DFT results

When H4MgO4Zn (space group C2/m, No. 12) is calculated with PBE+D3(BJ), the cell volume per atom is 8.0 Å³ per atom.
We ran PW91 on nickel silicide (NiSi) (space group P6_3/mmc, No. 194) (remark: doubtful: it includes the strain energy of another functional's geometry) and found that its total-energy difference E − E_Pmmn is 25.78 meV/atom.